Simulation summary

Within r²SCAN, the (110) surface plane of orthorhombic Fe$_5$PtNi$_4$ intermetallic (space group Pmmm, #47) (4.2 Å thin film) is found to have a work function of 4.75 eV. Within r²SCAN, the (110) surface plane of tetragonal tantalum phosphide (TaP) (space group I4$_1$md, #109) (3.5 Å thin film) is found to have a work function of 4.28 eV. A tungsten dopant on a tantalum site in orthorhombic TaMoC$_2$ (tantalum molybdenum carbide) (space group Imm2, #44) (25% W substitution) was studied in PBE, where its density of states within about 0.4 eV of the Fermi level equals 0.455 states/eV per atom. SnGe4Te5 (space group Cm) was studied in r²SCAN, where its lattice constant a equals 7.354 Å, its lattice constant b equals 21.26 Å, its lattice constant c equals 4.440 Å and its β of the conventional cell equals 123.1 °. Within PET-OMat-S (machine-learned potential), the (010) surface of AuCuIn8 (space group C222) (6.0 Å film) is found to have a surface energy of 0.34 J/m². Within HSE06+D3(BJ), the (11-20) surface of Al2NP (space group P3m1) (3.5 Å film) is found to have a calculated band gap of 3.58 eV. A neutral tin vacancy in trigonal GeSi$_2$C$_2$Sn (space group P3m1, #156) (24-atom cell, chemical potentials of the pure elements) was studied in optB88-vdW (remark: doubtful: it includes the strain energy of another functional's geometry), where its defect formation energy equals 3.03 eV. Within SevenNet-0 (machine-learned potential), triclinic ZrW$_3$O$_8$ (zirconium tungsten oxide) (space group P1, #1) (remark: doubtful: it relaxed to a cell whose proportions differ from the given one's by over 8%) is found to have a shear modulus (Hill average) of 45.23 GPa, a Young's modulus (Hill average) of 124.5 GPa, a highest zone-centre vibration of the computed cell of 569.4 cm⁻¹, a Poisson's ratio (Hill average) of 0.376, a longitudinal speed of sound in a polycrystal of 5.044 km/s and a transverse speed of sound in a polycrystal of 2.247 km/s. A vanadium dopant on a titanium site in orthorhombic ordered Zr$_{0.5}$Ti$_{0.5}$Si (space group Pmn2$_1$, #31) (substitution level 1/8) was studied in PBE, where its substitution energy equals 0.91 eV. Within PBEsol, the monoclinic ordered Sc$_{0.5}$Al$_{0.5}$N(010) surface (space group Cm, #8) (5.1 Å thin film) is found to have an ionization potential of 4.19 eV. Within MACE-MPA-0+D3(BJ) (machine-learned potential), Mg2VBr6 (space group P-31m) is found to have a bulk modulus of 43 GPa. the trigonal Ge$_4$Si$_3$C(11$\bar{2}$0) surface (space group P3m1, #156) (3.8 Å thin film) was studied in PW91, where its ionization potential equals 4.79 eV. cubic potassium hexafluorochromate(IV) was studied in PBE+U, where its net moment equals 0.22 μB per atom. Within r²SCAN, a neutral B interstitial in W2C (space group P-31m) (27-atom cell, W-rich) (remark: doubtful: it includes the strain energy of another functional's geometry) is found to have a defect formation energy of 0.73 eV. monoclinic Hf$_2$CoNi$_3$Si$_4$ (hafnium cobalt nickel silicide) (space group Cm, #8) was studied in PBEsol, where its density of states within about 0.4 eV of the Fermi level equals 0.616 states/eV per atom. the rutile-type magnesium hydride(001) surface (4.5 Å thin film) was studied in r²SCAN, where its ionization potential equals 5.25 eV.